Simulation summary

| Crystal | System | Theory | Remark | Result |
|---|---|---|---|---|
| Si(100)-(2×1), with one H on each dimer atom | reaction Si-H* + GeBr4 → Si-GeBr3* + HBr (ligand exchange on a hydrogen-ended surface), 1.18 nm² cell | HSE06-D3(BJ)//r²SCAN+rVV10 | not checked against measurements | activation barrier (from the adsorbed state) 1.53 eV; transition-state energy (relative to the separated reactants) 0.91 eV; reverse barrier (from the adsorbed products) 1.63 eV; overall barrier (largest rise from any state to a later one, desorption included) 1.53 eV |
| F-terminated Ge(111) with one F per top-layer Ge atom | etch step (*Ge)3GeF + NH3(g) → (*Ge)3Ge(NH2) + HF(g) (NH3 replacing F), 1.25 nm² supercell | HSE06-D3(BJ)//r²SCAN+rVV10 | r2SCAN+rVV10 missed its lab check on barriers; the saddle may be that of another motion | activation barrier (from an intermediate) 0.51 eV; transition-state energy (relative to the separated reactants) -0.25 eV; reverse barrier (from an intermediate) 0.23 eV; overall barrier (largest rise from any state to a later one, desorption included) 0.86 eV |
| SiO2(101) (α-cristobalite, 4.9 single silanols/nm²) | reaction O-H* + Si(OMe)4 + MeNH2 → O-Si(OMe)3* + MeOH + MeNH2 (first ligand exchange), cell area 1.63 nm² | r²SCAN+rVV10 | this method missed its lab check on barriers | activation barrier (from the adsorbed state) 0.38 eV; transition-state energy (relative to the separated reactants) -1.52 eV; reverse barrier (from the adsorbed products) 0.76 eV; overall barrier (largest rise from any state to a later one, desorption included) 1.54 eV |
| hydroxylated rutile SnO2(110) with terminal OH at 4.7 nm⁻² and bridging OH at 4.7 nm⁻² | reaction O-H* + Sn(OMe)4 → O-Sn(OMe)3* + MeOH (first ligand exchange), 1.29 nm² supercell | RPBE//r²SCAN+rVV10 | r2SCAN+rVV10 missed its lab check on barriers; a barrierless path may exist; a lower path may exist; other bonds change too; sensitive to the slab's thickness | activation barrier (from the adsorbed state) 0.37 eV; transition-state energy (relative to the separated reactants) 0.56 eV; reverse barrier (from the adsorbed products) 0.00 eV; overall barrier (largest rise from any state to a later one, desorption included) 0.56 eV |
| β-Si3N4(0001) functionalized with 6.0 NH2 and 6.0 NH per square nanometer | reaction N-Zr(C5H5)(NMe2)2* + N2H4 → N-Zr(C5H5)(NMe2)(NHNH2)* + HNMe2 (co-reactant's ligand exchange; following N-H* + ZrCp(NMe2)3 → N-Zr(C5H5)(NMe2)2* + HNMe2; the grafted Zr is bonded to one NH of the surface), cell area 1.50 nm² | r²SCAN+rVV10 | this method missed its lab check on barriers | activation barrier (from the adsorbed state) 0.82 eV; transition-state energy (relative to the separated reactants) 0.28 eV; reverse barrier (from the adsorbed products) 0.44 eV; overall barrier (largest rise from any state to a later one, desorption included) 0.82 eV |
| amorphous GeS2 | reaction Ge-S + H2 → Ge-H + H-S of one molecule with one Ge-S bond, at one 2.25 Å bond picked for a low transition state, with the attacked Ge bonded to 4 S, and the leaving S to 2 Ge at an angle of 104° to the bond | rev-vdW-DF2 on r²SCAN+rVV10 geometries | barely checked against measurements; a learned potential made the glass; other bonds change too; probably about 0.2 eV too low, to judge by coupled cluster on molecules; the highest of 2 saddles; the molecule is no longer intact at the start; a higher saddle may lie on the way | activation barrier (from the molecule's lowest state beside the bond) 0.86 eV |
| monoclinic ZrO2 (001) surface without adsorbates | etch step *ZrCl2 + HCl(g) → *ZrCl2-Cl + H (on 1 O), where Cl is shared with Zr (HCl splitting its H-Cl bond; once the site has reacted with 2 HCl), cell area 1.07 nm² | r²SCAN+rVV10 | not checked against measurements; no saddle was found; the surface is metastable, as it has a lower form | activation barrier (from the start of the path) 0.00 eV |
| clean GaSb(110) | reaction PH3(g) → PH2* + H* (dissociative adsorption; PH2 goes to the Ga atom and H to the Sb atom) at two bonded surface atoms (bare Ga and bare Sb), 1.58 nm² cell | rev-vdW-DF2//r²SCAN+rVV10 | r2SCAN+rVV10 missed its lab check on barriers | activation barrier (from the adsorbed state) 1.32 eV; transition-state energy (relative to the separated reactants) 0.69 eV; reverse barrier 0.64 eV |
| bare Cu(111) | reaction Ni(CO)4 → Ni(CO)3* + CO* (dissociative adsorption), 0.88 nm² cell | r²SCAN+rVV10 | this method missed its lab check on barriers | activation barrier (from the adsorbed state) 0.08 eV; transition-state energy (relative to the separated reactants) -1.12 eV; reverse barrier 0.24 eV; overall barrier (largest rise from any state to a later one) 0.08 eV |